According to HSE06, the V_Si-Al_Si associate in 4H-SiC in P63mc (Si_h–Si_k site pair, M(q = -2) = 3 μ_B, M(q = -3) = 2 μ_B) (remark: the spin is unsure; the pair isn't bound at some charges) has a mass-weighted displacement ΔQ between charge states -2 and -3 of 0.78 amu^½ Å and a largest atom displacement on changing charge state, -2/-3 of 0.06 angstrom.
According to RPBE + harmonic transition-state theory on rescaled r²SCAN geometries and vibrations, diffusion of interstitial He in cubic ZrN in Fm-3m (remark: not checked against measurements; most of the impurity would be trapped at vacancies, so a measured diffusivity would be lower) has a log10 diffusivity (m²/s, T = 100 °C) of -18.9, a log10 diffusivity (m²/s, T = 400 °C) of -13.2, a log10 diffusivity (m²/s, T = 800 °C) of -10.6, an Arrhenius activation energy Ea of diffusion at 400 °C of 0.94 eV and a log10 of the diffusion pre-exponential factor D0 (m²/s) at 400 °C of -6.2.
According to r²SCAN, the N_B-Al_B associate in hexagonal BN (using measured cell parameters, net charge +2) has a Bader effective charge of an individual N atom at a distance of 2.4 Å from the defect center of -2.24 e, a Bader effective charge of an individual N atom at a distance of 2.8 Å from the defect center of -2.31 e, a Bader effective charge of an individual N atom at a distance of 3.0 Å from the defect center of -1.15 e, a mean Bader charge on 2 B atoms at 3.1 Å from the defect centre of 2.23 e, a Bader effective charge of an individual B atom at a distance of 3.4 Å from the defect center of 2.23 e and a mean Bader charge on 2 B atoms at 3.7 Å from the defect centre of 2.21 e.
At the r²SCAN level, a Ga atom (bonded to 4 O; 3.56 Å from the defect) at an O vacancy holding one H (charge -1; as H on metal; the missing O was bonded to 2 Ga and 1 Zn; nearest metals Ga at 1.7 Å, Ga at 2.0 Å, Zn at 2.2 Å, Ga at 3.6 Å and Ga at 3.6 Å) in amorphous oxide of Ga and Zn in the atomic ratio 1:1 (remark: not checked against measurements; a learned potential made the glass; metals trap two of the electrons; without the cell's charged background, about 0.2 eV higher per unit of positive charge; with the core hole its sign may differ) shows an initial-state Ga 1s core-level shift (CLS) from the mean Ga binding energy in the defect-free film of -0.53 eV and an initial-state Ga 1s core-level binding energy shift relative to the same atom in the defect-free structure of -0.20 eV.
According to PBEsol on r²SCAN geometries, one impact of a neutral 25 eV O atom on a-SiO2 surface at a free OH coverage of 1.4 per nm² (incident along the normal, aimed at a point 0.1 Å from the highest Si atom, on a line that passes 1.28 Å from O at the top and 1.96 Å from H 0.1 Å above the top, slab at 0 K) (remark: not checked against measurements; one trajectory, not a mean; a learned potential made the glass) has a post-impact energy of the relaxed slab and all species leaving it, kinetic energy excluded, with respect to the original slab and the isolated projectile of 2.00 eV.
According to optB86b-vdW on r²SCAN geometries, vacancy-mediated migration of Be in hexagonal NbSi2 in P6222 (substituting for Si, as a complex with a vacant Si site) (remark: the same calculation in r2SCAN missed its lab check) has a Q at fixed vacancy concentration of 0.88 eV.
According to RPBE//rev-vdW-DF2, the dissociation of adsorbed CH3CHCH2 into adsorbed CH2CHCH2 and adsorbed H on the Si-terminated (011) surface of IrSi (b < a < c setting) precovered with 15.3 Si per nm² (periodic surface cell of 1.57 square nanometres) (remark: the surface itself rearranges; the barrier may be too high, as the path starts above the reactants' lowest state; the layer is metastable) has a barrier height from the adsorbed reactant to the transition state of 1.50 eV.
At the G0W0@ωB97X-D3(BJ)//ωB97X-D3(BJ) level, gaseous EtC≡CEt (name: 3-hexyne) (remark: not checked against measurements) shows a BE of occupied level 8 (levels counted from the highest, degeneracies grouped) of 20.5 eV, a BE of occupied level 9 (levels counted from the highest, degeneracies grouped) of 21.3 eV, a BE of occupied level 10 (levels counted from the highest, degeneracies grouped) of 22.9 eV and a BE of occupied level 11 (levels counted from the highest, degeneracies grouped) of 25.1 eV.
According to r²SCAN+rVV10, the reaction Si-N + HCl → Si-Cl + H-N of one molecule with one Si-N bond in hydrogenated silicon-rich silicon nitride (SRN, a-SiN:H, H atomic fraction 13%) represented by Si52N56H16 (at one 1.76 Å bond picked for a low product, with the attacked Si bonded to 1 H, 2 N and 1 Si, and the leaving N to 3 Si at angles of 119° and 125° to the bond, in the product) (remark: the glass is a bond-switching model) has a Bader charge on Si at the site of attack of 2.10 e, a Bader charge on the leaving N atom of -1.98 e, a net Bader charge on the reacting molecule's Cl of -0.77 e and a Bader charge on the transferred H atom of 0.46 e.
According to RPBE-D3//r²SCAN+rVV10, MoF6 adsorbed on the clean La2O3(0001) surface of the hexagonal phase (coverage 0.83 per nm², reacted: split into MoOF5 (with O from the surface, on La) and F (on La), 1 Mo-F bond opened) (remark: not checked against measurements; other products may be lower) has a reactive chemisorption energy, gas-phase reference (negative = exothermic) of -3.42 eV.
At the r²SCAN level, an O atom (bonded to 1 In and 2 Ga; 3.74 Å from the defect) at an O vacancy (charge +2; the missing O was bonded to 1 In and 2 Ga; nearest metals Ga at 2.1 Å, In at 2.3 Å, Ga at 3.1 Å, Ga at 3.5 Å and In at 3.6 Å) in amorphous In-Ga oxide (In:Ga = 1:5) (remark: not checked against measurements; a learned potential made the glass; without the cell's charged background, about 0.2 eV higher per unit of positive charge; with the core hole its sign may differ) shows an initial-state O 1s core-level shift (CLS) from the mean O binding energy in the defect-free film of -0.12 eV and an initial-state O 1s core-level binding energy shift relative to the same atom in the defect-free structure of 0.16 eV.
According to LAK on r²SCAN geometries, an O atom (neighbours In at 2.10 Å (which has 6 O), In at 2.11 Å (6 O), Zn at 2.14 Å (5 O), In at 2.18 Å (4 O); 2.85 Å from the defect) at an O vacancy holding one H (charge 0; as H on metal; the missing O was bonded to 2 In and 1 Zn; nearest metals In at 2.1 Å, In at 2.2 Å, Zn at 2.8 Å, In at 3.5 Å and Zn at 3.7 Å) in amorphous oxide of In and Zn in the atomic ratio 2:1 (remark: a learned potential made the glass; it may ionize in a larger cell; this form is never the stable one in HSE06) has a site-projected s spin magnetisation (PAW sphere) of 0.009 electrons and a p-orbital spin population in the atom's PAW sphere of 0.065 electrons.
According to r²SCAN, Pca2₁ HfO2 with 6.25% Tb on cation sites, compensated by vacancies on 1.56% of O sites (stress-free, single Hf30Tb2O63 special quasirandom structure, collective polarization reversal through the Pbcm intermediate with oxygen crossing the cation planes) (remark: not checked against measurements) has a ferroelectric switching energy barrier of 172.8 meV per formula unit, a total energy change on polarization reversal with the dopant configuration frozen of 3.7 meV per formula unit and a spontaneous polarization Ps (half the switched charge along c) of 68.3 μC/cm2.
At the PW6B95-D3(BJ)//ωB97X-D3(BJ) level, the encounter complex for gas-phase conversion of TiHI3 and BH3 into TiH2I2 and BH2I by ligand exchange (singlet state) (remark: not checked against measurements) shows a H − H(separated reactants) at 298 K of -212.8 kJ/mol.
According to r²SCAN + one-dimensional multiphonon theory with HSE06 coupling, the W_In-Sn_Ga associate in monoclinic InGaZnO4 in P2/m (with an ordered cation distribution, In sublattice site surrounded by 6 O at 2.19 Å on average, net spin moment 1 μB when the charge is +3 and 2 μB when it is +2) (remark: the same atoms are lower as another defect; the pair isn't bound at some charges; from an extrapolated curve; other routes probably dominate; such values missed their lab check badly, and real capture can be far faster) has an electron capture cross-section σn at 300 K via direct multiphonon emission, defect charge q = +3 before capture of 1.2e-16 cm².
According to r²SCAN, Pca2₁ HfO2 with 6.25% Sr on cation sites, compensated by vacancies on 3.12% of O sites (film constrained in plane to the (111) net of the polar phase, biaxially strained by 0%, own lowest-energy orientation, alloy modeled by one Hf30Sr2O62 SQS) (remark: not checked against measurements) has a computed electronic band gap (counting any defect levels) of 4.14 eV.
At the HSE06 ΔSCF level, an O atom (bonded to 2 Hf at 1.90 to 1.94 Å with an angle of 137°; 2.7 Å from the defect's centre; 0.9 Å into the monoclinic HfO2 from the interface) at an O vacancy (charge 0; 3.5 Å into the monoclinic HfO2 from the interface) in a stack of monoclinic HfO2(001) slab supported on non-crystalline SiO2 (remark: atoms' shifts narrowly missed their lab check; one small model of the interface) shows a change in the same atom's O 1s binding energy on introducing the defect of -0.06 eV.
According to optB88-vdW//rev-vdW-DF2, the reaction Mo((CH3)3CN)2(N(CH3)2)2* → Mo((CH3)3CN)2(CH3NCH2)(N(CH3)2)* + H* on Si-terminated tetragonal MoSi2(112) precovered with 4.8 Cl per nm² (periodic surface cell of 1.65 square nanometres) (remark: the same calculation in rev-vdW-DF2 missed its lab check on clean surfaces' barriers; the surface itself rearranges; the layer rearranges into a higher form than its reference, and a lower one may exist; any barrier to entering the layer is left out) has a TS energy vs. gas-phase reactant of -0.37 eV.
At the r²SCAN level, In at the (11-21)[1-100] symmetric tilt grain boundary of hcp Ru (solute in place of a boundary-plane Ru atom, 1 per 0.84 nm²) (remark: this method missed its lab check) shows a segregation energy ΔE_seg from a bulk Ru substitutional site (negative if bound) of -0.45 eV.
According to r²SCAN+rVV10, a single Ag adatom on Cu(111) under 3% of biaxial tension has a shortest distance to an Cu atom at the transition state of the lowest-barrier hop of 2.48 angstrom, a perpendicular height at the transition state for the most favourable hop, referenced to the clean surface's highest atom of 2.01 angstrom, a q_Bader(TS), lowest-barrier hop of -0.01 e and an abs(ms) of the adatom from Hirshfeld partitioning, saddle point of the lowest-barrier hop of 0.00 μB.
According to RPBE//r²SCAN+rVV10, the ligand transfer F* + AlCl(CH3)2 → Cl* + AlF(CH3)2, which hands Cl to a top Si atom (originally bonded to 3 N and 1 F) on (0001)-oriented β-Si3N4 with a mixed surface termination of F (6.0 per nm²) and NH (6.0 per nm²) (in-plane supercell area: 1.50 nm2) (remark: r2SCAN+rVV10 missed its lab check on barriers; a higher saddle may lie on the way) has an intrinsic activation energy (relative to the adsorbed reactant) of 1.59 eV, a relative energy of the transition state, with the separated reactants as zero of 1.66 eV and an overall activation energy with desorption included, taken as the largest climb from any state to a later one of 1.66 eV.
According to r²SCAN+rVV10, WF6 adsorbed on hydroxylated monoclinic ZrO2(001), with 7.5 bridging OH per nm² (coverage 0.93 per nm², intact) (remark: at best metastable, as a reacted form is lower in r2SCAN+rVV10) has a min. d(F–Zr), adsorbate F to surface Zr of 2.21 angstrom, a min. d(W–O), adsorbate W to surface O of 1.91 angstrom, a closest H···F hydrogen-bonding contact, surface O-H as donor of 1.68 angstrom and a largest-magnitude change in W-F bond length on adsorption (signed) of 0.234 angstrom.
According to PBEsol ΔSCF on HSE06 geometries, a Si atom (bonded to 2 O at 1.62 to 1.66 Å and 2 Si at 2.37 to 2.42 Å; 3.8 Å from the defect's centre; 2.1 Å into the Si from the interface) at a Si vacancy (charge -1; spin moment 1 μB; 2.1 Å into the Si from the interface) in a stack of SiO2 on Si(001) under 1.5% biaxial tension (remark: atoms' shifts narrowly missed their lab check; one small model of the interface; the mean of any spin-split line; atoms move off their sites; the frozen core made Si's shifts 12% too large in test molecules) has a BE(Si 2p) − mean BE(Si 2p inside defect-free Si) of 1.11 eV.
According to ωB97X-D3(BJ), the reactant complex of the gas-phase reaction Hf(CH3O)(MeCp)2(CH3) + B(OH)(OSiH3)2 → Hf(OB(OSiH3)2)(CH3O)(MeCp)2 + CH4 (singlet; second reactant: a molecular model of boron's hydroxyl; surface modeled: silica) has a H-C bond distance (bond that forms during the reaction) of 2.69 angstrom and a Mayer bond order of the H–C bond formed in the reaction of 0.00.